Calculated properties

According to PET-OMat-S (machine-learned potential), a boron-for-silicon substitution in 3C-SiC (1/16 substitution) has a substitution energy of 2.09 eV.
At the DFT-LDA level, a neutral oxygen vacancy defect in magnesium oxide (MgO) in Fm-3m, No. 225 (54-site supercell, μ_Mg at the Mg-rich limit) (remark: doubtful: it includes the strain energy of another functional's geometry) shows a defect formation energy of 1.51 eV.
According to DFT (PBE), a neutral selenium interstitial in MgZn3S2Se2 in P3m1, No. 156 (32-atom supercell, referenced to the pure elements) has a defect formation energy of 1.97 eV.
According to PBE+D3(BJ), TaNbW2S8 in P1 (remark: doubtful) has a density of states within about 0.4 eV of the Fermi level of 0.408 states/eV per atom.
At the DFT (PBE) level, the (100) face of monoclinic AlGaO3 (film thickness 5.9 Å) shows an electron affinity of 3.92 eV.
At the DFT-LDA level, MoSeTe in P3m1, No. 156 (remark: doubtful: the gap is so narrow that the bands may be crossed or inverted) shows a calculated band gap of 0.02 eV.
At the MACE-MPA-0+D3(BJ) (machine-learned potential) level, a 2D slab of WSSe in P-3m1, No. 164 (2 ML) shows a cleavage energy of 0.47 J/m2.
According to DFT (PBEsol), Si5C3Ge2 in C2, No. 5 has a volume of 13.9 Å³/atom.
At the DFT (PBE) level, the Fe-Pd-Sn-Pb compound FePdSnPb3 in C2, No. 5 (remark: doubtful: it includes the strain energy of another functional's geometry) shows an energy of mixing from FePdPb4 and FePdSn4 in the I422 structure of 13.60 meV/atom.
At the LAK level, the (11-20) face of bismuth antimonide (BiSb) in R3m, No. 160 (film thickness 4.4 Å) (remark: doubtful: so small a gap may close between the k-points) shows a calculated band gap of 0.07 eV.
According to revPBE, the (110) face of B2 CsCl (film thickness 5.8 Å) (remark: doubtful: it includes the strain energy of another functional's geometry) has a surface energy of 0.05 J/m2.
At the DFT-LDA level, a neutral iron vacancy defect in Fe-Co-Ni compound FeCoNi in Imm2, No. 44 (27-atom simulation cell) shows a spin polarisation near the Fermi level of -29.57 % and a largest spin moment on one atom of 2.482 μB.
According to WC, CdHfO3 in R32 has a calculated band gap of 2.17 eV.
At the DFT (PBEsol) level, a (100) film of Al3P2As (about 8 Å thick ({110} on the underlying cubic axes), with N for the outermost As) shows an electron affinity of 4.04 eV.
At the PET-OMat-S (machine-learned potential) level, a neutral Se-on-Mo antisite (site 1 of 3) in WMo3Se8 in Pmm2 (24-atom cell, from the pure elements) (remark: doubtful: it includes the strain energy of another functional's geometry) shows a defect formation energy of 4.76 eV.
According to DFT (PBEsol), a neutral cadmium vacancy defect (site 1 of 5) in cadmium mercury sulfide (Cd5HgS6) in Cm, No. 8 (24-atom simulation cell) has a mean outward shift of the defect site's first shell of neighbours of -0.105 Å and a largest shift of a host atom of 0.130 Å.
According to PET-OMat-S (machine-learned potential), Ca3SSe2 in P-6m2, No. 187 has an elastic constant C44 of 26.71 GPa.
According to PET-OMat-S+D3(BJ) (machine-learned potential), a sheet of Sb2TeSe2 (remark: doubtful: the cell and its end members may not have kept one structure) has an energy of mixing from Sb2Se3 and Sb2Te3 as such sheets of 1.634 meV/atom.
According to revPBE, As substituting for Sn (next to 2 Ge and 2 Sn) in Sn2GeSi in Pmm2 (under +0.5% of biaxial strain in the (001) plane ({001} on the underlying tetragonal axes), 25% As) has a density of states within about 0.4 eV of the Fermi level of 0.333 states/eV per atom.
At the SevenNet-l3i5 (machine-learned potential) level, Al substituting for Si in ThRh2Si2 in I4/mmm (1 in 10) shows a substitution energy of 0.21 eV.
At the PET-OMat-S+D3(BJ) (machine-learned potential) level, gold copper indium oxide (AuCuIn2O4) in C2/m, No. 12 shows a volume of 14.4 Å³/atom.
According to DFT (PBEsol), a neutral Ni vacancy in NiCu in P4/nmm (32-atom cell) has a density of states within about 0.4 eV of the Fermi level of 0.949 states/eV per atom, a spin polarisation near the Fermi level of -38.88 % and a largest spin moment on one atom of 0.449 μB.
At the MACE-MPA-0+D3(BJ) (machine-learned potential) level, a neutral selenium antisite on the tin site in SnPtS2Se2 in P3m1, No. 156 (24-atom supercell, referenced to the pure elements) shows a defect formation energy of 2.29 eV.
At the r2SCAN meta-GGA level, the (001) face of diamond cubic Si (4.1 Å film with H-terminated surfaces) shows an electron affinity of 3.34 eV.